Computed values

| Formula | Space group | Theory | B$_0$ [GPa] |
|---|---|---|---|
| Sc$_4$Ag$_2$LiAl | R$\bar{3}$m | r2SCAN meta-GGA | 71 |
| Co$_4$Pt$_5$Cu | P4/mmm | GGA-PBEsol | 246 |
| YSc$_4$AlN$_6$ | P3m1 | r2SCAN meta-GGA | 209 |
| TaHfW$_2$ | Fm$\bar{3}$m | r2SCAN meta-GGA | 220 |
| Li$_2$SrSe$_2$ | P$\bar{3}$m1 | r2SCAN meta-GGA | 39 |
| La$_3$PdGa$_5$ | P$\bar{6}$2m | PET-OMat-S (machine-learned potential) | 62 |
| Sc$_2$AgGa$_2$ | P4/mbm | GGA-PBEsol | 92 |
| Ca$_3$ScPt$_4$ | P4/mmm | GGA-PBEsol | 90 |
| V4AuAlGe2 | P-6m2 | MACE-MPA-0 (machine-learned potential) | 148 |
| Cu$_5$Al$_3$ | P3m1 | GGA-PBEsol | 126 |
| Cs2US4 | I4/mmm | GGA-PBEsol | 29 |
| TaCoSi | F$\bar{4}$3m | r2SCAN meta-GGA | 220 |